Computed values

crystal	symmetry	case	theory	remark	result
Na3Os5Pb2	P2/m	-	r2SCAN	-	net magnetic moment μ 0.0 Bohr magnetons per atom
FeSn2Zr	Pmmn, #59	-	r2SCAN	-	heat of formation -0.3 eV atom⁻¹
LaN4ScSr3	P21/c, #14	-	r2SCAN	-	atomic volume 19 Å^3/atom
Ag2S3SnZn	P21, #4	-	r²SCAN+rVV10	-	atomic volume 21 Å^3/atom
BeGa2GeN4	Pc, #7	compare: mixture	BEEF-vdW	-	DFT formation energy E_form (BEEF-vdW) -0.462 eV atom⁻¹; standard deviation σ_BEEF of the formation energy E_f 0.146 eV atom⁻¹; spread in the energy relative to the mixture of competing phases 4 meV per atom; ensemble fraction with E < E(competing-phase mixture) 0.00 %
Co2O6Te	P-31m, #162	-	HSE06	-	computed smallest direct band-gap energy Eg,dir 4.33 eV
CaNiO2	Fd-3m, #227	-	r²SCAN+U	-	net magnetic moment μ 0.5 Bohr magnetons per atom
Na2Sn2Se3	Cc	-	rev-vdW-DF2	-	D_calc 4.33 g/cm³; formation energy ΔEcp relative to the most competing phases 31 meV per atom
Cr6Ga2GeCN2	Cmcm	-	r2SCAN	-	atomic volume 12 Å^3/atom
CaB3O4(OH)3	P21/c	(101) surface	r2SCAN	-	surface energy per unit area 0.6 J/m²
O4Y3	Pnma, #62	-	r2SCAN	-	D_calc 5.84 g/cm³; formation energy ΔEcp relative to the most competing phases 105 meV per atom; cohesion energy 6.97 eV atom⁻¹
Mg2GeO4	P4122	no spin	r²SCAN+U	-	heat of formation -2.5 eV atom⁻¹
SiF4	I-43m	(110) surface	r²SCAN+D4	-	surface energy per unit area 0.1 J/m²
CaGe2Mg	P21/m, #11	-	r2SCAN	-	D_calc 3.79 g/cm³; formation energy ΔEcp relative to the most competing phases 89 meV per atom; cohesion energy 3.33 eV atom⁻¹; density of states at the Fermi energy 0.20 per eV per atom
Ga3MoZr	C2/m, #12	-	PBEsol	-	atomic volume 16 Å^3/atom
Co4Ni4Pd	I4/mmm, #139	-	r2SCAN	-	heat of formation 0.0 eV atom⁻¹
Cu2O6RuW	C2/m, #12	-	r2SCAN	-	atomic volume 13 Å^3/atom
CoFe7Ta3Zr	P3m1, #156	-	r2SCAN	-	computed energy gap 0.0 eV
CoCuIn2Se5	I-42d, #122	-	r²SCAN+rVV10	-	net magnetic moment μ 0.0 Bohr magnetons per atom
Ce3ErEuN5	Cm, #8	-	r2SCAN	4f moments left out; the magnetic order is undecided	net magnetic moment μ 0.8 Bohr magnetons per atom
PdCu2Sb2	P21/m	-	r²SCAN+rVV10	-	heat of formation -0.1 eV atom⁻¹
Pr2B4O8ICl	P1	-	r²SCAN+rVV10	-	atomic volume 14 Å^3/atom
Fe2W2O9	C2/c	-	r²SCAN+U	-	largest local moment 3.82 Bohr magnetons; spontaneous magnetization 0.00 T; energy of the lowest non-ferromagnetic order relative to the ferromagnetic state -224 meV per magnetic atom
Ca3GaLaSb4	P-1, #2	-	r2SCAN	-	heat of formation -1.1 eV atom⁻¹
F6LaMn	P21/m, #11	-	r²SCAN+U	-	net magnetic moment μ 0.0 Bohr magnetons per atom
BaGeSn	P-3m1, #164	-	r2SCAN	-	heat of formation -0.6 eV atom⁻¹
Mo2O5	C2/c, #15	-	the learned potential PET-MAD, at its own relaxed structure and not DFT's	-	equilibrium volume predicted by a machine-learned interatomic potential 11.44 Å^3/atom; MLIP formation energy (MLIP-relaxed structures) -2.082 eV atom⁻¹; machine-learned force field energy above the hull of competing phases at MLFF-optimised geometries 21 meV per atom
Hf2N4Ti	Fd-3m, #227	-	r2SCAN	-	atomic volume 12 Å^3/atom
C2MnSc	Amm2, #38	-	r2SCAN	-	D_calc 4.65 g/cm³; formation energy ΔEcp relative to the most competing phases 75 meV per atom; cohesion energy 5.94 eV atom⁻¹; density of states at the Fermi energy 0.21 per eV per atom
Sc2SbTe5	I4/mmm	-	r²SCAN+rVV10	-	atomic volume 29 Å^3/atom
Sr2MnWO6	P21/c	-	r²SCAN+U	-	heat of formation -2.8 eV atom⁻¹
BiHfIrPt3Sb3Sc3	R3m, #160	(01-12) surface	r2SCAN	may be polar	surface energy per unit area 1.4 J/m²